According to r2SCAN+rVV10, tetrakis(dimethylamido)hafnium adsorbed on a full inhibitor layer of aniline (bound by aniline + OH* → C6H6N* + H2O; 4.6 per nm²), less one molecule per cell, on hydroxylated monoclinic HfO2(-111), with 2.3 terminal OH and 2.3 bridging OH per nm² (1.31 nm² cell) has a shortest distance from the molecule's Hf to an inhibitor's H of 3.07 Å, a z(Hf, precursor) − z(top heavy atom, undisturbed layer) of 2.9 Å and a net Bader charge on the adsorbed molecule of 0.00 e.

According to r2SCAN+rVV10, (cyclopentadienyl)trimethoxohafnium adsorbed on a full inhibitor layer of acetic acid (bound by AcOH → C2H3O2* + ½ H2; 6.7 per nm²), less one molecule per cell, on bare Cu(111) (1.48 nm² cell) has a shortest distance from the molecule's Hf to an inhibitor's H of 3.04 Å, a z(Hf, precursor) − z(top heavy atom, undisturbed layer) of 2.4 Å and a net Bader charge on the adsorbed molecule of 0.00 e.

According to r2SCAN+rVV10, HfCl4 adsorbed on a full inhibitor layer of butylsilane (bound by SiH3(nBu) → SiC4H10* + H2; 6.3 per nm²) on clean Ru(0001) surface (1.57 nm² cell) (remark: the reference layer relaxed to a lower form) has a shortest distance from the molecule's Hf to an inhibitor's H of 3.04 Å, a z(Hf, precursor) − z(top heavy atom, undisturbed layer) of 3.5 Å and a net Bader charge on the adsorbed molecule of 0.00 e.

According to r2SCAN+rVV10, tetrakis(dimethylamido)hafnium adsorbed on a full inhibitor layer of aniline (bound by aniline → C6H6N* + ½ H2; 3.9 per nm²) on Mo(110) with a (2×1) array of threefold-coordinated O adatoms at a coverage of 0.5 ML (1.82 nm² cell) has a shortest distance from the molecule's Hf to an inhibitor's H of 3.08 Å, a z(Hf, precursor) − z(top heavy atom, undisturbed layer) of 2.6 Å and a net Bader charge on the adsorbed molecule of 0.01 e.

According to r2SCAN+rVV10, bis(cyclopentadienyl)dimethylhafnium adsorbed on a full inhibitor layer of butanethiol (bound by BuSH → C4H9S* + ½ H2; 6.1 per nm²) on clean W(110) surface (1.48 nm² cell) has a shortest distance from the molecule's Hf to an inhibitor's H of 3.49 Å, a z(Hf, precursor) − z(top heavy atom, undisturbed layer) of 4.2 Å and a net Bader charge on the adsorbed molecule of 0.01 e.